Computed values

We ran optB88-vdW on rev-vdW-DF2 geometries on an ordered monolayer of the alcohol C8H18O (R-OH → RO* + ½ H2, R = octyl) on clean (110) facet of NiAl (4.33 molecules/nm², 1 per cell) (remark: not checked against measurements; noisy by about 0.05 eV) and found that its work function of the bare surface is 4.89 eV.